Relaxed structures from a DFT study of Al(CH3)2Cl adsorbed on Al-terminated RuAl(100) precovered with 5.6 Cl per nm²

They can include metastable forms and reference structures, such as a clean host or a free molecule. Learned potentials proposed many of the starting structures, and made any amorphous part.

A slab (Al49C2Cl7H6Ru36), relaxed in rev-vdW-DF2 with the first 48 atoms held:
100
Lattice="10.7907 0 0 -4.1503 9.9606 0 0 0 27.5" pbc="T T F"
Al 0 0 6
Al 4.15 0.83 6
Al 8.3 1.66 6
Al 1.66 2.49 6
Al 5.81 3.32 6
Al -0.83 4.15 6
Al 3.32 4.98 6
Al 7.471 5.81 6
Al 0.83 6.64 6
Al 4.98 7.471 6
Al -1.66 8.3 6
Al 2.49 9.131 6
Ru 2.075 0.415 7.496
Ru 6.225 1.245 7.496
Ru -0.415 2.075 7.496
Ru 3.735 2.905 7.496
Ru 7.886 3.735 7.496
Ru 1.245 4.565 7.496
Ru 5.395 5.395 7.496
Ru -1.245 6.225 7.496
Ru 2.905 7.056 7.496
Ru 7.055 7.886 7.496
Ru 0.415 8.716 7.496
Ru 4.565 9.546 7.496
Al 0 0 8.993
Al 4.15 0.83 8.993
Al 8.3 1.66 8.993
Al 1.66 2.49 8.993
Al 5.81 3.32 8.993
Al -0.83 4.15 8.993
Al 3.32 4.98 8.993
Al 7.471 5.81 8.993
Al 0.83 6.64 8.993
Al 4.98 7.471 8.993
Al -1.66 8.3 8.993
Al 2.49 9.131 8.993
Ru 2.075 0.415 10.489
Ru 6.225 1.245 10.489
Ru -0.415 2.075 10.489
Ru 3.735 2.905 10.489
Ru 7.886 3.735 10.489
Ru 1.245 4.565 10.489
Ru 5.395 5.395 10.489
Ru -1.245 6.225 10.489
Ru 2.905 7.056 10.489
Ru 7.055 7.886 10.489
Ru 0.415 8.716 10.489
Ru 4.565 9.546 10.489
Al 0.014 0.008 11.99
Al 4.15 0.806 12.031
Al 8.294 1.676 11.971
Al 1.646 2.442 11.985
Al 5.808 3.313 11.977
Al -0.813 4.145 11.973
Al 3.336 4.998 11.96
Al 7.457 5.793 11.96
Al 0.831 6.676 12.018
Al 4.967 7.488 11.975
Al -1.613 8.333 12
Al 2.444 9.103 12.011
Ru 6.251 1.229 13.525
Ru -0.447 2.071 13.544
Ru 3.685 2.949 13.509
Ru 7.928 3.743 13.496
Ru 1.293 4.522 13.454
Ru 5.388 5.436 13.489
Ru -1.287 6.229 13.46
Ru 7.075 7.858 13.463
Ru 4.552 9.584 13.464
Ru 2.063 0.398 13.568
Ru 2.924 7.022 13.555
Ru 0.408 8.718 13.827
Al 5.824 3.355 14.726
Al 4.154 1.035 14.911
Al -0.774 4.205 14.874
Al 7.433 5.755 14.938
Al 0.815 6.494 14.866
Al 5.034 7.534 14.882
Al -1.768 8.247 14.939
Al 2.604 9.083 14.911
Al 6.595 9.915 14.904
Al 8.284 1.703 14.994
Al 1.594 2.446 14.968
Al 3.372 4.986 14.999
Al 0.224 9.022 16.439
Cl 0.049 5.426 16.821
Cl 5.78 8.704 16.829
H 3.784 1.945 17.023
C 4.428 1.05 17.084
Cl 1.193 2.092 17.1
Cl 7.261 5.457 17.089
H -2.2 7.53 17.063
H 5.471 1.369 17.234
Cl 8.162 1.855 17.155
Cl 3.605 4.925 17.153
C -1.502 8.367 17.263
Cl 2.236 8.555 17.298
H -2.094 9.231 17.602
H 4.083 0.629 18.05
H -0.979 7.943 18.147

A slab (Al49C2Cl7H6Ru36), relaxed in rev-vdW-DF2 with the first 48 atoms held:
100
Lattice="10.7907 0 0 -4.1503 9.9606 0 0 0 27.5" pbc="T T F"
Al 0 0 6
Al 4.15 0.83 6
Al 8.3 1.66 6
Al 1.66 2.49 6
Al 5.81 3.32 6
Al -0.83 4.15 6
Al 3.32 4.98 6
Al 7.471 5.81 6
Al 0.83 6.64 6
Al 4.98 7.471 6
Al -1.66 8.3 6
Al 2.49 9.131 6
Ru 2.075 0.415 7.496
Ru 6.225 1.245 7.496
Ru -0.415 2.075 7.496
Ru 3.735 2.905 7.496
Ru 7.886 3.735 7.496
Ru 1.245 4.565 7.496
Ru 5.395 5.395 7.496
Ru -1.245 6.225 7.496
Ru 2.905 7.056 7.496
Ru 7.055 7.886 7.496
Ru 0.415 8.716 7.496
Ru 4.565 9.546 7.496
Al 0 0 8.993
Al 4.15 0.83 8.993
Al 8.3 1.66 8.993
Al 1.66 2.49 8.993
Al 5.81 3.32 8.993
Al -0.83 4.15 8.993
Al 3.32 4.98 8.993
Al 7.471 5.81 8.993
Al 0.83 6.64 8.993
Al 4.98 7.471 8.993
Al -1.66 8.3 8.993
Al 2.49 9.131 8.993
Ru 2.075 0.415 10.489
Ru 6.225 1.245 10.489
Ru -0.415 2.075 10.489
Ru 3.735 2.905 10.489
Ru 7.886 3.735 10.489
Ru 1.245 4.565 10.489
Ru 5.395 5.395 10.489
Ru -1.245 6.225 10.489
Ru 2.905 7.056 10.489
Ru 7.055 7.886 10.489
Ru 0.415 8.716 10.489
Ru 4.565 9.546 10.489
Al 4.963 7.453 11.949
Al 0.024 0.024 11.963
Al 4.12 0.853 12.024
Al 8.277 1.661 11.977
Al 1.69 2.502 12.024
Al 5.784 3.316 12
Al -0.81 4.128 11.982
Al 3.318 4.935 12.026
Al 7.491 5.807 11.972
Al 0.833 6.637 11.965
Al -1.653 8.303 11.988
Al 2.477 9.16 11.976
Ru 2.071 0.383 13.547
Ru 6.186 1.269 13.493
Ru -0.463 2.053 13.499
Ru 7.909 3.738 13.53
Ru 5.437 5.398 13.469
Ru -1.199 6.188 13.465
Ru 2.877 7.093 13.454
Ru 7.008 7.909 13.453
Ru 0.42 8.693 13.547
Ru 4.605 9.523 13.468
Ru 1.236 4.607 13.582
Ru 3.763 2.916 13.919
Al 1.528 2.479 14.802
Al 8.262 1.589 14.886
Al 5.961 3.391 14.939
Al 3.355 5.157 14.899
Al 7.528 5.876 14.852
Al 4.947 7.437 14.856
Al -1.722 8.2 14.858
Al 2.543 9.178 14.858
Al 0.009 0.016 14.973
Al 4.141 0.661 14.989
Al -0.849 4.11 14.99
Al 0.831 6.674 14.999
Al 3.793 2.656 16.596
Cl 7.417 0.267 16.823
Cl 4.302 6.445 16.843
Cl -2.621 6.999 16.793
H 0.326 9.616 17.005
Cl 0.124 0.189 17.142
Cl -1.177 3.749 17.114
C 3.958 0.623 17.15
Cl 0.886 6.969 17.158
Cl 5.872 3.404 17.264
H 2.926 0.381 17.457
H 1.437 2.804 17.704
C 2.409 3.314 17.817
H 2.213 4.395 17.754
H 4.502 1.012 18.031
H 2.757 3.092 18.842

A slab (Al49C2Cl7H6Ru36), relaxed in rev-vdW-DF2 with the first 48 atoms held:
100
Lattice="10.7907 0 0 -4.1503 9.9606 0 0 0 27.5" pbc="T T F"
Al 0 0 6
Al 4.15 0.83 6
Al 8.3 1.66 6
Al 1.66 2.49 6
Al 5.81 3.32 6
Al -0.83 4.15 6
Al 3.32 4.98 6
Al 7.471 5.81 6
Al 0.83 6.64 6
Al 4.98 7.471 6
Al -1.66 8.3 6
Al 2.49 9.131 6
Ru 2.075 0.415 7.496
Ru 6.225 1.245 7.496
Ru -0.415 2.075 7.496
Ru 3.735 2.905 7.496
Ru 7.886 3.735 7.496
Ru 1.245 4.565 7.496
Ru 5.395 5.395 7.496
Ru -1.245 6.225 7.496
Ru 2.905 7.056 7.496
Ru 7.055 7.886 7.496
Ru 0.415 8.716 7.496
Ru 4.565 9.546 7.496
Al 0 0 8.993
Al 4.15 0.83 8.993
Al 8.3 1.66 8.993
Al 1.66 2.49 8.993
Al 5.81 3.32 8.993
Al -0.83 4.15 8.993
Al 3.32 4.98 8.993
Al 7.471 5.81 8.993
Al 0.83 6.64 8.993
Al 4.98 7.471 8.993
Al -1.66 8.3 8.993
Al 2.49 9.131 8.993
Ru 2.075 0.415 10.489
Ru 6.225 1.245 10.489
Ru -0.415 2.075 10.489
Ru 3.735 2.905 10.489
Ru 7.886 3.735 10.489
Ru 1.245 4.565 10.489
Ru 5.395 5.395 10.489
Ru -1.245 6.225 10.489
Ru 2.905 7.056 10.489
Ru 7.055 7.886 10.489
Ru 0.415 8.716 10.489
Ru 4.565 9.546 10.489
Al -0.836 4.127 11.946
Al 10.779 0.002 11.956
Al 4.177 0.811 12.025
Al 8.262 1.639 12.019
Al 1.697 2.495 11.975
Al 5.816 3.291 11.995
Al 3.325 4.975 11.988
Al 7.459 5.829 11.968
Al 0.851 6.672 11.968
Al 4.945 7.47 11.986
Al -1.649 8.308 11.988
Al 2.489 9.164 12.039
Ru -1.2 6.187 13.448
Ru 2.029 0.405 13.531
Ru -0.367 2.063 13.451
Ru 3.773 2.89 13.502
Ru 7.875 3.777 13.464
Ru 1.208 4.594 13.475
Ru 5.393 5.403 13.529
Ru 2.896 7.032 13.534
Ru 7.003 7.916 13.458
Ru 0.41 8.691 13.564
Ru 4.604 9.54 13.57
Ru 6.216 1.267 13.851
Al 7.516 5.894 14.833
Al -1.722 8.205 14.844
Al 3.968 0.735 14.927
Al 8.438 1.741 14.864
Al 1.684 2.554 14.857
Al 5.844 3.474 14.938
Al -0.855 4.096 14.856
Al 3.27 4.936 14.889
Al 2.563 9.046 14.929
Al 0.015 0.01 14.999
Al 0.839 6.649 14.993
Al 4.959 7.419 14.981
Al 5.87 1.368 16.445
Cl 9.214 3.082 16.842
Cl 2.334 3.602 16.844
Cl -2.519 6.891 16.791
H 2.968 0.818 17.029
H 6.434 4.174 17.047
C 4.047 0.603 17.128
Cl 4.748 6.836 17.09
Cl 0.248 0.145 17.159
Cl 0.881 6.739 17.164
C 5.9 3.234 17.275
H 0.015 9.488 17.334
Cl 2.947 9.714 17.335
H 4.906 3.501 17.657
H 4.277 1.136 18.072
H 6.508 2.867 18.13

A slab (Al49C2Cl7H6Ru36), relaxed in rev-vdW-DF2 with the first 48 atoms held:
100
Lattice="10.7907 0 0 -4.1503 9.9606 0 0 0 27.5" pbc="T T F"
Al 0 0 6
Al 4.15 0.83 6
Al 8.3 1.66 6
Al 1.66 2.49 6
Al 5.81 3.32 6
Al -0.83 4.15 6
Al 3.32 4.98 6
Al 7.471 5.81 6
Al 0.83 6.64 6
Al 4.98 7.471 6
Al -1.66 8.3 6
Al 2.49 9.131 6
Ru 2.075 0.415 7.496
Ru 6.225 1.245 7.496
Ru -0.415 2.075 7.496
Ru 3.735 2.905 7.496
Ru 7.886 3.735 7.496
Ru 1.245 4.565 7.496
Ru 5.395 5.395 7.496
Ru -1.245 6.225 7.496
Ru 2.905 7.056 7.496
Ru 7.055 7.886 7.496
Ru 0.415 8.716 7.496
Ru 4.565 9.546 7.496
Al 0 0 8.993
Al 4.15 0.83 8.993
Al 8.3 1.66 8.993
Al 1.66 2.49 8.993
Al 5.81 3.32 8.993
Al -0.83 4.15 8.993
Al 3.32 4.98 8.993
Al 7.471 5.81 8.993
Al 0.83 6.64 8.993
Al 4.98 7.471 8.993
Al -1.66 8.3 8.993
Al 2.49 9.131 8.993
Ru 2.075 0.415 10.489
Ru 6.225 1.245 10.489
Ru -0.415 2.075 10.489
Ru 3.735 2.905 10.489
Ru 7.886 3.735 10.489
Ru 1.245 4.565 10.489
Ru 5.395 5.395 10.489
Ru -1.245 6.225 10.489
Ru 2.905 7.056 10.489
Ru 7.055 7.886 10.489
Ru 0.415 8.716 10.489
Ru 4.565 9.546 10.489
Al 4.963 7.453 11.949
Al 0.024 0.024 11.963
Al 4.12 0.853 12.024
Al 8.277 1.661 11.978
Al 1.69 2.502 12.024
Al 5.784 3.317 12
Al -0.81 4.128 11.982
Al 3.317 4.935 12.026
Al 7.49 5.807 11.972
Al 0.833 6.637 11.965
Al -1.653 8.303 11.988
Al 2.477 9.161 11.976
Ru 2.071 0.384 13.547
Ru 6.186 1.27 13.493
Ru -0.463 2.053 13.499
Ru 7.909 3.738 13.53
Ru 5.437 5.398 13.469
Ru -1.199 6.188 13.466
Ru 2.877 7.093 13.454
Ru 7.007 7.909 13.453
Ru 0.42 8.693 13.547
Ru 4.605 9.523 13.468
Ru 1.236 4.607 13.582
Ru 3.762 2.916 13.918
Al 1.528 2.479 14.802
Al 8.261 1.589 14.886
Al 5.96 3.391 14.939
Al 3.355 5.157 14.898
Al 7.528 5.876 14.852
Al 4.947 7.437 14.856
Al -1.722 8.2 14.858
Al 2.543 9.178 14.858
Al 0.009 0.016 14.974
Al 4.141 0.661 14.989
Al -0.849 4.11 14.99
Al 0.831 6.674 14.999
Al 3.792 2.656 16.595
Cl 7.417 0.267 16.823
Cl 4.302 6.445 16.843
Cl -2.622 7 16.793
H 0.325 9.616 17.003
Cl 0.124 0.189 17.143
Cl -1.18 3.749 17.114
C 3.958 0.623 17.15
Cl 0.886 6.97 17.158
Cl 5.869 3.405 17.264
H 2.927 0.381 17.459
H 1.431 2.81 17.697
C 2.406 3.314 17.814
H 2.215 4.396 17.753
H 4.505 1.01 18.031
H 2.749 3.087 18.839

A slab (Al49C2Cl7H6Ru36), relaxed in rev-vdW-DF2 with the first 48 atoms held:
100
Lattice="10.7907 0 0 -4.1503 9.9606 0 0 0 27.5" pbc="T T F"
Al 0 0 6
Al 4.15 0.83 6
Al 8.3 1.66 6
Al 1.66 2.49 6
Al 5.81 3.32 6
Al -0.83 4.15 6
Al 3.32 4.98 6
Al 7.47 5.81 6
Al 0.83 6.64 6
Al 4.98 7.47 6
Al -1.66 8.3 6
Al 2.49 9.131 6
Ru 2.075 0.415 7.496
Ru 6.225 1.245 7.496
Ru -0.415 2.075 7.496
Ru 3.735 2.905 7.496
Ru 7.886 3.735 7.496
Ru 1.245 4.565 7.496
Ru 5.395 5.395 7.496
Ru -1.245 6.225 7.496
Ru 2.905 7.056 7.496
Ru 7.056 7.886 7.496
Ru 0.415 8.716 7.496
Ru 4.565 9.546 7.496
Al 0 0 8.993
Al 4.15 0.83 8.993
Al 8.3 1.66 8.993
Al 1.66 2.49 8.993
Al 5.81 3.32 8.993
Al -0.83 4.15 8.993
Al 3.32 4.98 8.993
Al 7.47 5.81 8.993
Al 0.83 6.64 8.993
Al 4.98 7.47 8.993
Al -1.66 8.3 8.993
Al 2.49 9.131 8.993
Ru 2.075 0.415 10.489
Ru 6.225 1.245 10.489
Ru -0.415 2.075 10.489
Ru 3.735 2.905 10.489
Ru 7.886 3.735 10.489
Ru 1.245 4.565 10.489
Ru 5.395 5.395 10.489
Ru -1.245 6.225 10.489
Ru 2.905 7.056 10.489
Ru 7.056 7.886 10.489
Ru 0.415 8.716 10.489
Ru 4.565 9.546 10.489
Al 4.136 0.841 11.976
Al 8.283 1.68 11.978
Al 1.666 2.5 11.977
Al 5.797 3.328 12.006
Al -0.817 4.16 11.972
Al 3.355 4.942 12.002
Al 7.443 5.849 12.012
Al 0.808 6.626 11.958
Al 5.009 7.461 12.01
Al -1.672 8.29 11.991
Al 2.513 9.12 11.967
Al 6.64 9.95 11.978
Ru 2.05 0.409 13.471
Ru 6.198 1.193 13.507
Ru -0.446 2.062 13.528
Ru 7.879 3.78 13.477
Ru 1.275 4.564 13.511
Ru 2.913 7.01 13.461
Ru 0.452 8.718 13.472
Ru 4.583 9.588 13.486
Ru 3.767 2.874 13.595
Ru 5.398 5.396 13.628
Ru -1.278 6.25 13.553
Ru 7.051 7.92 13.615
Al 1.652 2.474 14.788
Al -0.822 4.159 14.767
Al 0.828 6.636 14.754
Al 4.098 0.761 14.913
Al 8.232 1.708 14.885
Al 5.878 3.27 14.921
Al 4.919 7.524 14.911
Al -1.615 8.362 14.919
Al 2.562 9.07 14.871
Al -0.007 0.029 15.001
Al 3.332 4.94 15.019
Al 7.457 5.856 15.044
Cl 3.592 8.363 16.842
Cl 7.089 2.381 16.857
Cl -0.697 9.521 16.86
Cl -0.029 0.421 17.139
Cl 3.151 4.742 17.175
Cl 7.618 5.981 17.201
H 1.725 9.647 18.975
H 9.746 2.396 19.226
H 5.542 1.346 19.54
C 6.081 0.416 19.775
H 8.294 3.252 19.808
Al 8.002 0.693 19.995
C 8.958 2.394 19.995
Cl 5.004 8.902 20.366
H 1.496 9.956 20.696
H 9.462 2.556 20.961

A slab (Al48Cl6Ru36), relaxed in rev-vdW-DF2 with the first 48 atoms held:
90
Lattice="10.7907 0 0 -4.1503 9.9606 0 0 0 27.5" pbc="T T F"
Al 0 0 6
Al 4.15 0.83 6
Al 8.3 1.66 6
Al 1.66 2.49 6
Al 5.81 3.32 6
Al -0.83 4.15 6
Al 3.32 4.98 6
Al 7.471 5.81 6
Al 0.83 6.64 6
Al 4.98 7.471 6
Al -1.66 8.3 6
Al 2.49 9.131 6
Ru 2.075 0.415 7.496
Ru 6.225 1.245 7.496
Ru -0.415 2.075 7.496
Ru 3.735 2.905 7.496
Ru 7.886 3.735 7.496
Ru 1.245 4.565 7.496
Ru 5.395 5.395 7.496
Ru -1.245 6.225 7.496
Ru 2.905 7.056 7.496
Ru 7.055 7.886 7.496
Ru 0.415 8.716 7.496
Ru 4.565 9.546 7.496
Al 0 0 8.993
Al 4.15 0.83 8.993
Al 8.3 1.66 8.993
Al 1.66 2.49 8.993
Al 5.81 3.32 8.993
Al -0.83 4.15 8.993
Al 3.32 4.98 8.993
Al 7.471 5.81 8.993
Al 0.83 6.64 8.993
Al 4.98 7.471 8.993
Al -1.66 8.3 8.993
Al 2.49 9.131 8.993
Ru 2.075 0.415 10.489
Ru 6.225 1.245 10.489
Ru -0.415 2.075 10.489
Ru 3.735 2.905 10.489
Ru 7.886 3.735 10.489
Ru 1.245 4.565 10.489
Ru 5.395 5.395 10.489
Ru -1.245 6.225 10.489
Ru 2.905 7.056 10.489
Ru 7.055 7.886 10.489
Ru 0.415 8.716 10.489
Ru 4.565 9.546 10.489
Al 0.001 0.018 11.988
Al 4.144 0.827 11.986
Al 8.31 1.688 11.99
Al 1.648 2.465 11.995
Al 5.808 3.332 11.989
Al -0.811 4.128 11.992
Al 3.342 4.995 11.991
Al 7.454 5.785 11.969
Al 0.845 6.64 11.998
Al 4.954 7.474 11.984
Al -1.644 8.319 11.96
Al 2.472 9.111 11.976
Ru 2.044 0.41 13.53
Ru 6.238 1.251 13.504
Ru 7.921 3.75 13.539
Ru 1.297 4.531 13.492
Ru 5.403 5.439 13.53
Ru -1.276 6.214 13.457
Ru 7.052 7.857 13.459
Ru 4.555 9.581 13.464
Ru -0.427 2.075 13.61
Ru 3.704 2.928 13.552
Ru 2.909 7.034 13.593
Ru 0.416 8.687 13.567
Al 4.141 0.838 14.779
Al 5.82 3.346 14.782
Al -1.686 8.286 14.765
Al 2.508 9.135 14.792
Al -0.767 4.212 14.912
Al 0.793 6.559 14.902
Al 5.008 7.542 14.921
Al 6.6 9.906 14.919
Al 8.283 1.695 15.004
Al 1.645 2.445 15.019
Al 3.377 4.996 15.023
Al 7.459 5.789 14.984
Cl 0.072 5.452 16.829
Cl 5.807 8.758 16.83
Cl 7.898 1.738 17.142
Cl 7.421 5.667 17.136
Cl 1.645 2.051 17.155
Cl 3.664 5.164 17.159
